Simulation summary

Q: What does r2SCAN give for a vacancy of Al next to interstitial H in rhombohedral LaAlO3 (R-3c) (charge -2, C1 symmetry) (remark: the structure changed as it relaxed)?
A: The H–O bond length at the defect is 0.979 Å, the H···O distance from the defect H atom to the nearest acceptor it points toward is 2.144 Å and the net μ<sub>spin</sub> is 0 μ_B.